Task: estimate the optB88-vdW result for hexagonal-diamond germanium (+2% uniaxial strain along [1-100]).
Answer: min. optical phonon freq. at Γ (imag. as negative) 48.05 cm⁻¹

Task: estimate the TASK result for tetragonal In₆As₅Sb (P4̄m2, tetragonal).
Answer: hole effective mass (harmonic mean over directions) 0.077 mₑ

Q: What does SCAN+rVV10 give for rhombohedral InGaAl₂N₄ (R3m, rhombohedral) (-3.6% biaxial strain in the (0001) plane)?
A: The atomic volume is 11.2 Å^3/atom.

Q: What does HSE give for orthorhombic Ga₄NAs₃ (Pmm2, orthorhombic) (on the lattice of Ga4NP3) (remark: without LO-TO splitting)?
A: The highest-frequency Γ mode without LO–TO splitting is 607 cm⁻¹.